alpha-CdSO4 (Pmn21), at 4 GPa by DFT-HSE06 => calculated VBM–CBM gap 5.4 eV
AgSbSn (Pmc2₁, orthorhombic) by DFT-HSE06 => calculated VBM–CBM gap 0.0 eV
ZrNbAlC (zirconium niobium aluminum carbide) (P6₃mc, hexagonal) by DFT-HSE06 => calculated VBM–CBM gap 0.0 eV
Y6Ge3Se2S (C2/m), -0.75% biaxial strain in the (001) plane by DFT-PBEsol => calculated VBM–CBM gap 0.0 eV